Simulation summary

Formula; Symmetry; Case; experimental value; Method; Remark; Result
BiAlS3; P21/c, No. 14; -; -; r²SCAN+rVV10; -; "rms displacement along one axis at 0 K (Bi) 0.037 Å; rms displacement along one axis at 0 K (Al) 0.054 Å; rms displacement along one axis at 0 K (S) 0.054 Å"
CuPt-ordered GaAlAs2; -; -; -; r2SCAN; -; "strongest infrared line 359 cm-1; strongest infrared line's intensity 467 km/mol; total infrared intensity 1059 km/mol; highest polar longitudinal frequency 385 cm-1"
AlTa3(PO4)6; R3; -; -; HSE06; -; "electronic permittivity 2.85; refractive index 1.69; birefringence 0.027; reflectance below the gap 0.066; electronic polarisability 42.8 Å³ per formula unit"
IrSF; P3m1, No. 156; -; -; r²SCAN+rVV10 and r²SCAN; -; "elastic constant (C11) 229 GPa; elastic constant (C12) 67.9 GPa; elastic constant (C13) 33.4 GPa; elastic constant (C33) 44.7 GPa; elastic constant (C44) 23.2 GPa; elastic constant (C14) -15.0 GPa"
YBi2O4Cl; P4/mmm, No. 123; -; -; r²SCAN+SOC; -; "undoped Seebeck coefficient (a, 900 K) -617 μV/K; undoped Seebeck coefficient (c, 900 K) -479 μV/K"
CoPd2F9; C2, No. 5; -; -; PBEsol+U; has imaginary modes; "electronic permittivity 11.5; refractive index 3.40; birefringence 1.598; reflectance below the gap 0.297; electronic polarisability 28.1 Å³ per formula unit; highest polar longitudinal frequency 593 cm-1"
Ba3NiO4; R-3, No. 148; -; -; r²SCAN+U; -; "highest mode slope 4.8 cm-1/GPa; highest mode Gruneisen parameter 0.63; least Gruneisen parameter of modes from 50 cm-1 -0.1; bulk modulus 76 GPa"
WMoSeS3; P3m1, No. 156; -; -; r²SCAN and r²SCAN+rVV10; signs depend on the cell's orientation; "Pockels coefficient (r33) -0.19 pm/V; Pockels coefficient (r22) 0.07 pm/V; Pockels coefficient (r51) -0.06 pm/V; Pockels coefficient (r13) -0.03 pm/V"
SrZnO2; Pnma, No. 62; electron transport; -; HSE06+SOC; -; "Seebeck coefficient at 600 K (doping 1e+18 per cm³) -446 μV/K; Seebeck coefficient at 600 K (doping 1e+19 per cm³) -253 μV/K; Seebeck coefficient at 600 K (doping 1e+20 per cm³) -94 μV/K"
Mn2AlCr3S8; R-3m, No. 166; -; -; r2SCAN; -; energy of formation -1.14 eV/atom
MgGa2TeO6; C2/c, No. 15; at 600 K; -; r2SCAN; -; "lattice thermal conductivity 3.7 W/(m K); isotopically pure lattice thermal conductivity 3.8 W/(m K); lattice thermal conductivity in 100 nm grains 3.0 W/(m K); lattice thermal diffusivity 1.2 mm²/s; isochoric heat capacity 3.19 MJ/(m³ K); heat capacity weighted anharmonic linewidth percent of frequency 3.9"
K2CaV2O7; P-1, No. 2; positive charge carriers (holes); -; HSE06+SOC; The holes are so heavy that they may hop rather than move in bands, which the calculation assumes; "highest power factor over relaxation time (300 K) 5.0 ×10¹⁰ W/(m K² s); highest power factor over relaxation time (600 K) 5.7 ×10¹⁰ W/(m K² s); highest power factor over relaxation time (900 K) 5.5 ×10¹⁰ W/(m K² s)"
K2AgTaS4; Fddd, No. 70; positive charge carriers (holes); -; r²SCAN+SOC; -; "Seebeck coefficient at 300 K (doping 1e+18 per cm³) 610 μV/K; Seebeck coefficient at 300 K (doping 1e+19 per cm³) 412 μV/K; Seebeck coefficient at 300 K (doping 1e+20 per cm³) 221 μV/K; Seebeck coefficient at 300 K (doping 1e+21 per cm³) 76 μV/K"
γ-TeO2; P212121; -; TeO2 (paratellurite, P41212): bulk modulus = 43.7 GPa (298 K, adiabatic); r2SCAN; -; "highest mode slope 2.1 cm-1/GPa; highest mode Gruneisen parameter 0.07; least Gruneisen parameter of modes from 50 cm-1 -0.03; bulk modulus 28 GPa"
CdHPO3; R-3; at 600 K; -; r2SCAN; -; "cubic forces at classical thermal displacements percent of harmonic 21; four phonon percent of heat carrying phonons scattering 23; tunnelling percent of conductivity 44"
BaLa2Cr2O7; I4/mmm, No. 139; -; -; r²SCAN+U and HSE06; -; "strongest infrared line 346 cm-1; strongest infrared line's intensity 3443 km/mol; total infrared intensity 11797 km/mol; highest polar longitudinal frequency 693 cm-1"
Y2(CO3)2(C2O4)·2H2O; Cmcm; -; -; r²SCAN+rVV10; -; theoretical least direct gap 4.04 eV
YAcO2Se; P4mm, No. 99; at 600 K; -; r2SCAN; -; "frequency below which heat is carried in 100 nm grains (50%) 60 cm-1; frequency below which heat is carried in 100 nm grains (90%) 218 cm-1"
Sr2P2O7; Pnma; electrons; -; r²SCAN+SOC; -; "highest power factor over relaxation time (300 K) 3.0 ×10¹⁰ W/(m K² s); highest power factor over relaxation time (600 K) 8.4 ×10¹⁰ W/(m K² s); highest power factor over relaxation time (900 K) 15 ×10¹⁰ W/(m K² s)"
Zn4TeSe2S; I-42m, No. 121; -; -; r2SCAN; -; "refractive indices for light polarised (across c) 2.562; refractive indices for light polarised (along c) 2.574"
BaSrTe4; P4/nbm, No. 125; -; -; r²SCAN+rVV10; -; "mean phonon frequency (Ba) 84 cm-1; mean phonon frequency (Sr) 103 cm-1; mean phonon frequency (Te) 90 cm-1"
Na4NiTeO6; P-1, No. 2; -; -; r²SCAN+U; -; "rms displacement at 298 K (Te, a) 0.056 Å; rms displacement at 298 K (Te, b) 0.061 Å; rms displacement at 298 K (Te, c) 0.057 Å; rms displacement at 298 K (O, a) 0.076 Å; rms displacement at 298 K (O, b) 0.079 Å; rms displacement at 298 K (O, c) 0.077 Å"
Pr2Te4O11; C2/c, No. 15; -; -; r2SCAN; -; "highest phonon frequency 819 cm-1; highest longitudinal phonon frequency at gamma 819 cm-1; mean phonon frequency 320 cm-1; Debye temperature of the mean phonon frequency 614 K; widest phonon gap 123 cm-1; zero point energy 59.5 meV/atom"
GaS; P-6m2; electrons; -; HSE06+SOC; -; "Seebeck coefficient at 900 K (doping 1e+18 per cm³) -713 μV/K; Seebeck coefficient at 900 K (doping 1e+19 per cm³) -514 μV/K; Seebeck coefficient at 900 K (doping 1e+20 per cm³) -317 μV/K; Seebeck coefficient at 900 K (doping 1e+21 per cm³) -132 μV/K"
CaAuAl; Pnma, No. 62; -; -; PBEsol+SOC; -; "plasma energy 3.6 eV; root mean square Fermi speed 0.51 ×10⁶ m/s; coupling weighted logarithmic mean phonon energy 13 meV; coupling weighted root mean square phonon energy 20 meV; lambda times mean square phonon energy 110 meV²; phonon energy below which half of lambda lies 17 meV"
SnGeMoO6; P42nm, No. 102; -; -; r²SCAN and HSE06; -; "largest longitudinal e 0.13 C/m²; largest longitudinal d 0.3 pC/N; largest shear d 1.0 pC/N; size of hydrostatic d 0.2 pC/N; largest longitudinal g 2.5 mV m/N; largest thickness coupling k2 0.0 %"
Ba2MgH6; P-3m1, No. 164; electron transport; -; HSE06+SOC; -; "Seebeck coefficient at 300 K (doping 1e+18 per cm³) -485 μV/K; Seebeck coefficient at 300 K (doping 1e+19 per cm³) -293 μV/K; Seebeck coefficient at 300 K (doping 1e+20 per cm³) -135 μV/K; Seebeck coefficient at 300 K (doping 1e+21 per cm³) -55 μV/K"
MgBeS2; Cm, No. 8; at 300 K; -; r2SCAN; -; "lattice thermal conductivity within one 100 nm grain (a) 9.0 W/(m K); lattice thermal conductivity within one 100 nm grain (b) 16 W/(m K); lattice thermal conductivity within one 100 nm grain (c) 10 W/(m K)"
KNaSmTaO5; P4/nmm, No. 129; -; -; r2SCAN; -; "mean phonon frequency (K) 108 cm-1; mean phonon frequency (Na) 239 cm-1; mean phonon frequency (Sm) 131 cm-1; mean phonon frequency (Ta) 192 cm-1; mean phonon frequency (O) 422 cm-1"
Cs2AgPbF6; Fm-3m, No. 225; -; -; r2SCAN; -; "mean on site force constant (Cs) 28 N/m; mean on site force constant (Ag) 122 N/m; mean on site force constant (Pb) 182 N/m; mean on site force constant (F) 41 N/m"
Rb3CoO2; Pnma, No. 62; -; -; r2SCAN; -; "rms displacement at 298 K (Rb, a) 0.158 Å; rms displacement at 298 K (Rb, b) 0.202 Å; rms displacement at 298 K (Rb, c) 0.167 Å; rms displacement at 298 K (Co, a) 0.124 Å; rms displacement at 298 K (Co, b) 0.134 Å; rms displacement at 298 K (Co, c) 0.130 Å"
Li10B14O25Cl2; F23, No. 196; -; -; r2SCAN; -; energy of formation -2.56 eV/atom